formula  space group  case  theory  remark  vertical emission energy for radiative hole capture at charge state -5 [eV]
monoclinic HfO2  P21/c  Rh on Hf's site, net spin 1 μB at charge -4 and 0 μB at charge -5  hybrid DFT (HSE06)  one charge is never the lowest (negative U); the host also self-traps holes; such energies were too low in their lab check  4.01